DFT results

LDA predicts that BaPbHf2O6 in Pmm2 has a computed E_gap of 3.5 eV. HSE06+D3 gives CClN in Imm2, #44 a computed E_gap of 7.1 eV. HSE06 predicts that MgSiB4 in Immm, #71 has a computed E_gap of 0.0 eV. PBEsol gives LuWF6 in Fm-3m (on the lattice of ScWF6) a computed E_gap of 0.0 eV. TASK predicts that LaTa2Ge2 in I4/mmm, #139 ((100) biaxial strain, ε = -1.5%) has a computed E_gap of 0.0 eV. SOGGA predicts that Li2MnCl4 in I-42m has a computed E_gap of 2.8 eV. CAM-B3LYP gives C10H14O4Pt in P-1, #2 a computed E_gap of 6.6 eV. HSE12 predicts that MgPb3S3Se in R3m has a computed E_gap of 0.9 eV.